When neutral antisite germanium on the silicon sublattice (GeSi) in HfGe3Si2N8 (No. 12) (calculated in a cell of 28 atoms) is calculated with r²SCAN, the mean outward shift of the defect site's first shell of neighbours is 0.067 Å and the largest shift of a host atom is 0.083 Å.
We ran r²SCAN on neutral antisite cobalt on the tungsten sublattice (CoW) in W2CoPt (No. 139) (calculated in a cell of 36 atoms) and found that its mean outward shift of the defect site's first shell of neighbours is -0.022 Å and its largest shift of a host atom is 0.044 Å.
We ran r²SCAN on a neutral vacancy on the zinc sublattice (VZn) in RuCu3Zn4 (No. 123) (calculated in a cell of 32 atoms) and found that its mean outward shift of the defect site's first shell of neighbours is -0.048 Å and its largest shift of a host atom is 0.153 Å.
When neutral antisite gallium on the calcium sublattice (GaCa) (14-fold site) in Ca5MgGa2 (No. 69) (calculated in a cell of 32 atoms) is calculated with r²SCAN, the mean outward shift of the defect site's first shell of neighbours is -0.089 Å and the largest shift of a host atom is 0.272 Å.
When a neutral Ti vacancy (site 1 of 2) in SrPbTi2O6 (P-1) (40-atom cell) is calculated with r²SCAN, the mean outward shift of the defect site's first shell of neighbours is 0.544 Å and the largest shift of a host atom is 2.645 Å.
When neutral antisite calcium on the aluminum sublattice (CaAl) (5-fold site) in Ca2MgZn4Al3 (No. 115) (calculated in a cell of 30 atoms) is calculated with r²SCAN, the mean outward shift of the defect site's first shell of neighbours is 0.401 Å and the largest shift of a host atom is 0.520 Å.
When a neutral vacancy on the zirconium sublattice (VZr) (site 2 of 2) in Hf3Zr2Se6Te4 (No. 156) (calculated in a cell of 45 atoms) is calculated with r²SCAN+D3(BJ), the mean outward shift of the defect site's first shell of neighbours is 0.399 Å and the largest shift of a host atom is 0.944 Å.
We ran r²SCAN on neutral antisite hafnium on the ruthenium sublattice (HfRu) in HfRuNiSi2 (No. 119) (calculated in a cell of 25 atoms) and found that its mean outward shift of the defect site's first shell of neighbours is 0.189 Å and its largest shift of a host atom is 0.201 Å.